Calculated properties

| Crystal | Space group | Case | Functional | Remark | m_e* [m₀] |
|---|---|---|---|---|---|
| TlHgInBr₆ | P312 | - | LAK | doubtful | 0.69 |
| Mo₄S₂Te₅Se | Pm | - | rVV10 | - | 0.61 |
| SrCaZn₂O₄ | Pmn2₁ | - | PBEsol | - | 0.32 |
| CaMgP2Se6 | R3 | sheet, 4 layers | vdW-DF-cx | - | 0.49 |
| CdZn₄Se₄Te | C2 | - | r2SCAN | - | 0.11 |
| BaAl2Se2Te2 | Cccm | - | mBEEF | - | 0.50 |
| CsLiCuAgBr₄ | C2 | - | EV93 | - | 0.58 |
| Sn₂NiF₆ | P-3 | - | HSE06 | - | 1.37 |
| BaSnPbTe₃ | C2/m | - | r2SCAN | - | 0.21 |
| Li₂LaSbO₄ | Imma | - | PBEsol | - | 0.28 |
| ZrSnGeSiO₈ | Pm | - | MS1 | - | 0.42 |
| Sr₄MgZnSb₂As₂ | Cm | - | PBEsol | - | 0.13 |
| ZrSe₂ | P6₃mc | free-standing 2D crystal, 2 monolayers | LDA | - | 0.36 |
| HgZn₃S₃Se | R3m | - | r2SCAN | - | 0.14 |
| Cs2FeF4 | I4/mmm | - | HSE06 | - | 0.45 |
| ZrS₂ | R-3m | free-standing 2D crystal, 2 monolayers | r2SCAN+D3(BJ) | - | 0.51 |